Cu in Fm3̄m, cleavage through a sheet of Si on Cu sites in the (100) plane, Si coverage 3.92 atoms nm⁻² or 1 per 4 primitive 1×1 cells, no net cell charge, cleavage through a 1.79 Å interlayer gap
functional: r²SCAN+rVV10 on r²SCAN geometries
remark: not checked against measurements
W_sep(with Si) − W_sep(pure) per Si atom for rigid cleavage: -0.29 eV
critical stress σc for rigid cleavage, estimated at the r²SCAN peak-stress opening: 24.6 GPa
relative change in maximum cleavage stress with respect to the pristine crystal, estimated at the separation where the r²SCAN traction peaks: -2.7 %